DFT results

| crystal | space group | system | method | remark | result |
|---|---|---|---|---|---|
| ordered WS1.5Se0.5 | - | 2D form | HSE06@PBE | - | calculated E_g^dir 2.405 eV |
| CoHfSi | F-43m, no. 216 | -2.25% (110) biaxial strain | DFT (LDA) | - | density of electronic states g(E) within roughly 0.2 eV on either side of the Fermi level 1.705 states/eV per atom; average v_F 1.632 10⁵ m/s; DOS spin polarization near E_F -3.95 %; largest atomic spin magnetic moment 0.102 Bohr magnetons |
| BiLiSCl2 | Cmcm, no. 63 | - | r2SCAN+D3(BJ) | - | cell volume per atom 22 A^3/atom |
| MoCrO6 | Pm, no. 6 | lattice parameters set to WMoO6 values | hybrid DFT (HSE06) | doubtful | calculated E_g^dir 2.347 eV |
| MnYAs2 | P4/nmm, no. 129 | - | DFT-PBE | - | cell volume per atom 19 A^3/atom |
| Zr2SiGe | Pmmm | - | PET-OMAD-S (machine-learned potential) | without LO-TO splitting | highest-frequency Γ mode without LO–TO splitting 326 cm^-1 |
| Fe2Pt3Ni3 | P4mm | +1.5% biaxial strain in the (001) plane | MACE-MPA-0 (machine-learned potential) | - | cell volume per atom 13 A^3/atom |
| ordered Ba2PCl0.2Br0.8 | R-3m, no. 166 | - | RPBE | - | calculated E_g^dir 1.267 eV |